Calculated properties

HSE06-D3(BJ)//r2SCAN+rVV10 run on clean Si(001)-2×1 with a single Ge atom at the nearest non-bonded equivalent surface site, reaction SiH4(g) → SiH3* + H* (dissociative adsorption) at the two atoms of one dimer (bare Si and bare Si), periodic surface cell, 2.36 nm² (remark: r2SCAN+rVV10 missed its lab check on barriers) finished: activation barrier (from the adsorbed state) = 0.33 eV, transition-state energy (relative to the separated reactants) = -0.22 eV, reverse barrier = 2.08 eV, overall barrier (largest rise from any state to a later one) = 0.33 eV
HSE06//r2SCAN+rVV10 run on initially bare bixbyite In2O3(111), after adsorbing 10.1 HF per nm², removal of one surface atom as InF3(g), 1.78 nm² cell (remark: not checked against measurements; a rebuilt layer, which a real surface needn't reach; an upper bound) finished: removal energy (at the easiest site found, with any ligands taken from the surface) = 3.01 eV
scalar-relativistic MP2 run on two-atom system of uncharged O and Ta in free space, state: lowest found, energy reference: free atoms (remark: not checked against measurements) finished: interaction energy (0.5 Å apart) = 850.6 eV, interaction energy (0.6 Å apart) = 462.6 eV, interaction energy (0.7 Å apart) = 254.8 eV
r2SCAN-D4//ωB97X-D3(BJ) run on the gas-phase dissociative ionization e⁻ + Ta(NEt)Cl3 → TaCl3 + NEt⁺ (rearranged) + 2 e⁻ (remark: not checked against measurements; a ground state's spin is unsure) finished: thermochemical threshold energy at 0 K = 12.89 eV
DFT-PBEsol run on wurtzite AlN (P63mc), interstitial Zn, in the lowest form on its migration path (remark: a rival form or path lies close; not checked against measurements) finished: lowest principal value of the elastic dipole (positive if it expands the crystal) (charge +2, Fermi level at the valence band top) = 7.4 eV, middle principal value of the elastic dipole (positive if it expands the crystal) (charge +2, Fermi level at the valence band top) = 9.8 eV, highest principal value of the elastic dipole (positive if it expands the crystal) (charge +2, Fermi level at the valence band top) = 26.2 eV
DFT-r2SCAN run on chlorine substituting for oxygen in amorphous indium zinc oxide with In:Zn = 1:3, E_F = E_C, with ½Cl₂ and ½O₂ as reference states (remark: a learned potential made the glass; not checked against measurements; some sites trap no further electrons) finished: standard deviation over sites of the formation energy (charge +1) = 0.46 eV
r2SCAN on r2SCAN+rVV10 geometries run on clean (110)-oriented GaSb surface, surface Ga atom (bonded to 3 Sb; 0.8 Å below the surface's top heavy atom; one of 6 alike) (remark: less sure, as electrons probably drifted into a level that the hole pulls down) finished: Bader charge of Ga (with the core hole, counting its charge) = 0.12 e
r2SCAN on r2SCAN+rVV10 geometries run on methylated silica glass (SiCOH) with three Si atoms for every two methyl groups (simulation cell Si₂₇C₁₈O₄₅H₅₄), reaction Si-CH3 + H2S → Si-SH + CH4 of one molecule with one Si-CH3 bond, at one 1.84 Å Si–C linkage selected for a low-energy final state, target Si bonded to 3 O and 1 C, leaving C to 3 H and 1 Si, with Si–C–X angles of 110°, 111° and 111° (remark: barely checked against measurements; the glass is a bond-switching model; probably about 0.2 eV too low, to judge by coupled cluster on molecules) finished: transition-state energy (relative to the free gas and the empty glass) = 2.79 eV, activation barrier (from the molecule's lowest state beside the bond) = 2.92 eV